Simulation summary

monoclinic CuInW2O8 (No. 15) | PBEsol | harmonic average of the effective mass of holes over crystal directions 1.591 m_e
KBiHf2O6 (Amm2) | PBE | harmonic average of the effective mass of holes over crystal directions 1.808 m_e
trigonal B3PSb2 (No. 156), (0001) biaxial strain, ε_∥ = +2%, ε_⊥ = 0 | PBEsol | harmonic average of the effective mass of holes over crystal directions 0.224 m_e | strain energy per atom 11.44 meV/atom | average in-plane stress (tensile positive) 5.615 GPa
monoclinic Cu2InGaO4 (No. 10), uniaxial strain ε = -2% along [100] | LDA (remark: doubtful) | harmonic average of the effective mass of holes over crystal directions 1.068 m_e
rock-salt cesium fluoride, under 4 GPa | WC | harmonic average of the effective mass of holes over crystal directions 1.570 m_e
chromium(III) oxychloride, 2D sheet | PBE+U | harmonic average of the effective mass of holes over crystal directions 0.891 m_e | maximum local spin moment 2.969 μ_B
chalcopyrite magnesium silicon arsenide | mBJ | harmonic average of the effective mass of holes over crystal directions 0.314 m_e
α-cristobalite silica (No. 96), under 7.5 GPa | LDA | harmonic average of the effective mass of holes over crystal directions 1.701 m_e
tetragonal cadmium diphosphide (No. 98), [110]–[001] shear strain: +3% | WC | harmonic average of the effective mass of holes over crystal directions 0.546 m_e
trigonal Cd3Zn3S5Se (No. 156) | PBE | harmonic average of the effective mass of holes over crystal directions 0.318 m_e
tetragonal SrAl2SnO6 (No. 121), under 6 GPa | PBE+D3 | harmonic average of the effective mass of holes over crystal directions 1.198 m_e
trigonal GeSiP2 (No. 156), under 2 GPa | LDA | harmonic average of the effective mass of holes over crystal directions 0.374 m_e
LiBS2 (P3m1), -1% uniaxial strain along [0001] | LDA | harmonic average of the effective mass of holes over crystal directions 0.882 m_e | strain energy per atom 0.660 meV/atom | longitudinal stress in uniaxial tension (+) or compression (−) -1.334 GPa
SrAl2PbO6 (I-42m) | r2SCAN (remark: doubtful: the gap is so narrow that the bands may be inverted) | harmonic average of the effective mass of holes over crystal directions 1.445 m_e
Na2Li2OSe (R3m), on the lattice of Na2Li2OTe | r2SCAN (remark: doubtful) | harmonic average of the effective mass of holes over crystal directions 0.825 m_e
tetragonal BaSrHf2O6 (No. 123) | PBE (remark: doubtful) | harmonic average of the effective mass of holes over crystal directions 1.269 m_e
Ga2Se3 (P6122) | RPBE | harmonic average of the effective mass of holes over crystal directions 0.612 m_e
orthorhombic Ga2Al2AsP3 (No. 42) | PBEsol+D3(BJ) | harmonic average of the effective mass of holes over crystal directions 0.245 m_e
tetragonal mercurous bromide (No. 139), [110]–[001] shear strain: +2.25% | r²SCAN+D3(BJ) | harmonic average of the effective mass of holes over crystal directions 0.808 m_e | strain energy per atom 0.394 meV/atom | shearing stress 0.185 GPa
tetragonal LaLuGa2O6 (No. 123) | PBE (remark: doubtful) | harmonic average of the effective mass of holes over crystal directions 0.886 m_e
MgZn4S3Se2 (R3m), -0.8% biaxial strain in the (0001) plane | PBEsol | harmonic average of the effective mass of holes over crystal directions 0.356 m_e | strain energy per atom 1.266 meV/atom | average in-plane stress (tensile positive) -1.080 GPa
tetragonal SrPbF4 (No. 129) | LDA | harmonic average of the effective mass of holes over crystal directions 2.652 m_e
orthorhombic SnHfSi2O8 (No. 44), (001) biaxial strain, ε = +1.6% | PBEsol | harmonic average of the effective mass of holes over crystal directions 1.673 m_e | strain energy per atom 5.101 meV/atom | average in-plane stress (tensile positive) 5.293 GPa
Pb2ZrTiO6 (Pmm2), -1% biaxial strain in the (001) plane | SCAN (remark: doubtful) | harmonic average of the effective mass of holes over crystal directions 0.530 m_e